Calculated properties

tetragonal CH$_{3}$CeO$_{7}$S (P4$_{3}$) | r2SCAN+U | H–O nearest-neighbor distance 0.97 angstrom | H–C nearest-neighbor distance 1.10 angstrom | C–O nearest-neighbor distance 1.26 angstrom | S–O nearest-neighbor distance 1.47 angstrom | Ce–O nearest-neighbor distance 2.39 angstrom
monoclinic Y$_{6}$As$_{3}$PSe$_{2}$ (C2/m) | r2SCAN | Y–As nearest-neighbor distance 2.82 angstrom | Y–P nearest-neighbor distance 2.83 angstrom | Y–Se nearest-neighbor distance 2.93 angstrom
monoclinic Tl$_{2}$VBr$_{6}$ (C2/m) | r2SCAN+U+rVV10 | V–Br nearest-neighbor distance 2.46 angstrom | Tl–Br nearest-neighbor distance 3.38 angstrom
orthorhombic CoNi$_{14}$Cu (Amm2) | r2SCAN | closest Ni–Ni contact distance 2.45 angstrom | Co–Ni nearest-neighbor distance 2.46 angstrom | Ni–Cu nearest-neighbor distance 2.46 angstrom
rhombohedral Ag$_{3}$ZnAl$_{3}$ (R3m) | r2SCAN | Ag–Al nearest-neighbor distance 2.67 angstrom | Zn–Al nearest-neighbor distance 2.69 angstrom
CaY2ZrAs4 (P2/m) | r2SCAN | Zr–As nearest-neighbor distance 2.78 angstrom | Y–As nearest-neighbor distance 2.85 angstrom | Ca–As nearest-neighbor distance 2.88 angstrom
rhombohedral Li$_{2}$AgLaI$_{6}$ (R3) | r2SCAN+rVV10 | Li–I nearest-neighbor distance 2.92 angstrom | Ag–I nearest-neighbor distance 3.00 angstrom | La–I nearest-neighbor distance 3.14 angstrom
triclinic KFe$_{2}$Cl$_{6}$ (P$\bar{1}$) | r2SCAN+U+rVV10 | Fe–Cl nearest-neighbor distance 2.21 angstrom | K–Cl nearest-neighbor distance 3.16 angstrom
ReS2O9Cl (P-1) | r2SCAN+rVV10 | S–O nearest-neighbor distance 1.41 angstrom | Re–O nearest-neighbor distance 1.67 angstrom | Re–Cl nearest-neighbor distance 2.22 angstrom
tetragonal AgZn$_{4}$Ga$_{4}$ (I4/mmm) | r2SCAN | Ag–Ga nearest-neighbor distance 2.79 angstrom | Zn–Ga nearest-neighbor distance 2.80 angstrom
orthorhombic Ni$_{5}$CuIn$_{2}$ (Pbam) | r2SCAN | Ni–Cu nearest-neighbor distance 2.60 angstrom | Ni–In nearest-neighbor distance 2.60 angstrom | closest Ni–Ni contact distance 2.60 angstrom
rhombohedral CuSb$_{3}$(PO$_{4}$)$_{6}$ (R3) | r2SCAN | P–O nearest-neighbor distance 1.49 angstrom | Cu–O nearest-neighbor distance 1.95 angstrom | Sb–O nearest-neighbor distance 1.95 angstrom
monoclinic MnAuO$_{3}$ (P2$_{1}$/m) | r2SCAN+U | Mn–O nearest-neighbor distance 1.92 angstrom | Au–O nearest-neighbor distance 1.98 angstrom
trigonal Ba$_{2}$Mg$_{12}$In$_{7}$ (P$\bar{3}$) | r2SCAN | Mg–In nearest-neighbor distance 2.95 angstrom | Ba–In nearest-neighbor distance 3.65 angstrom
orthorhombic EuIr$_{2}$B$_{2}$ (Fddd) | r2SCAN | Ir–B nearest-neighbor distance 2.09 angstrom | Eu–B nearest-neighbor distance 3.02 angstrom
monoclinic Ac$_{2}$CoRhO$_{6}$ (P2$_{1}$/c) | r2SCAN+U | Rh–O nearest-neighbor distance 1.99 angstrom | Co–O nearest-neighbor distance 2.06 angstrom | Ac–O nearest-neighbor distance 2.54 angstrom